the (110) Co₂Fe₃Ni surface (P4mm) (3.5 Å thick layer) was studied in hybrid DFT (HSE06), where its density of states N(E) averaged over approximately EF ± 0.2 eV equals 0.268 states/eV per atom, its spin polarization near the Fermi level equals -16.96 % and its maximum atom-resolved spin moment equals 3.340 Bohr magnetons.